Calculated properties

Task: estimate the B2GP-PLYP-D3(BJ)//ωB97X-D3(BJ) result for the gas-phase dissociative electron attachment e⁻ + InMe(nBu) → In(nBu)⁻ + CH3 (remark: not checked against measurements).
Answer: thermochemical threshold energy at 0 K 0.86 eV

Task: estimate the PBE0-D3(BJ)//ωB97X-D3(BJ) result for dissociative ionization of gaseous MgH(OH) to MgH⁺ + OH + 2e⁻ by electron impact (remark: not checked against measurements).
Answer: thermochemical threshold energy at 0 K 11.55 eV

Task: estimate the B2GP-PLYP-D3(BJ)//ωB97X-D3(BJ) result for the gas-phase dissociative ionization e⁻ + ScCl3(CO) → ScCl2(CO) + Cl⁺ + 2 e⁻ (remark: not checked against measurements).
Answer: thermochemical threshold energy at 0 K 17.82 eV

Q: What does CCSD(T)//ωB97X-D3(BJ) give for the gas-phase dissociative ionization e⁻ + GaH(OMe) → GaH⁺ + OCH3 + 2 e⁻ (remark: not checked against measurements)?
A: The thermochemical threshold energy at 0 K is 10.85 eV.

Task: estimate the r2SCAN-D4//ωB97X-D3(BJ) result for the gas-phase ion-pair formation e⁻ + Sn(vinyl)4 → Sn(vinyl)3⁺ + C2H3⁻ + e⁻ (remark: not checked against measurements).
Answer: thermochemical threshold energy at 0 K 8.72 eV

Task: estimate the PBE0-D3(BJ)//ωB97X-D3(BJ) result for the gas-phase DEA channel BCl2(NSi2H6) + e⁻ → BCl(NSi2H6)⁻ (rearranged) + Cl (remark: not checked against measurements).
Answer: thermochemical threshold energy at 0 K 2.46 eV

Q: What does PBE0-D3(BJ)//ωB97X-D3(BJ) give for the gas-phase ion-pair formation e⁻ + InMe(OMe)2 → InMe(OMe)⁺ + OCH3⁻ + e⁻ (remark: not checked against measurements)?
A: The thermochemical threshold energy at 0 K is 8.06 eV.

Task: estimate the PBE0-D3(BJ)//ωB97X-D3(BJ) result for the loss of Br⁻ from RuBr2(CO)4 on gas-phase electron attachment to leave neutral RuBr(CO)4 (remark: not checked against measurements).
Answer: thermochemical threshold energy at 0 K -0.65 eV

Task: estimate the ωB97M-V//ωB97X-D3(BJ) result for the gas-phase dissociative electron attachment e⁻ + SiMe2(OH)2 → SiMe2(OH)⁻ + OH (remark: not checked against measurements).
Answer: thermochemical threshold energy at 0 K 4.79 eV

Q: What does PBE0-D3(BJ)//ωB97X-D3(BJ) give for the gas-phase EI fragmentation ScO(OH) + e⁻ → [Sc(OH)]⁺ + O + 2e⁻ (remark: not checked against measurements)?
A: The thermochemical threshold energy at 0 K is 12.71 eV.

Task: estimate the PBE0-D3(BJ)//ωB97X-D3(BJ) result for the gas-phase dissociative ionization e⁻ + W(C6H6)(CO)2 → W(C6H6)(CO)⁺ + CO + 2 e⁻ (remark: not checked against measurements).
Answer: thermochemical threshold energy at 0 K 9.09 eV

Q: What does ωB97M-V//ωB97X-D3(BJ) give for the gas-phase ion-pair formation e⁻ + In(dmp) → In⁻ + dmp⁺ (rearranged) + e⁻ (dmp: 3-dimethylaminopropyl) (remark: not checked against measurements; an atom's spin-orbit lowering may be too small)?
A: The thermochemical threshold energy at 0 K is 7.16 eV.

Task: estimate the r2SCAN-D4//ωB97X-D3(BJ) result for the gas-phase dissociative electron attachment e⁻ + InMe(NCO) → In(NCO)⁻ + CH3 (remark: not checked against measurements).
Answer: thermochemical threshold energy at 0 K -0.08 eV

Q: What does ωB97M-V//ωB97X-D3(BJ) give for the gas-phase EI fragmentation WHF5 + e⁻ → [WF5]⁺ + H + 2e⁻ (remark: not checked against measurements)?
A: The thermochemical threshold energy at 0 K is 11.09 eV.

Task: estimate the PBE0-D3(BJ)//ωB97X-D3(BJ) result for the gas-phase dissociative ionization e⁻ + Si(NEt2)(OMe)2 → Si(OMe)2 + NEt2⁺ (rearranged) + 2 e⁻ (remark: not checked against measurements).
Answer: thermochemical threshold energy at 0 K 7.10 eV

Q: What does CCSD(T)//ωB97X-D3(BJ) give for the gas-phase EI fragmentation SnCl2I2 + e⁻ → [SnClI2]⁺ + Cl + 2e⁻ (remark: not checked against measurements)?
A: The thermochemical threshold energy at 0 K is 11.37 eV.